Simulation summary

| Compound | Symmetry | System | Theory | Electronic density of states near the Fermi level (within about 0.2 eV) [states/eV per atom] |
|---|---|---|---|---|
| CoCuGa3 (11-20) | P3m1 | t_film = 8.2 Å | GGA-PBE | 0.478 |
| ordered Ta0.5Nb0.5C (010) | C2/m | t_film = 4.7 Å | r²SCAN | 0.518 |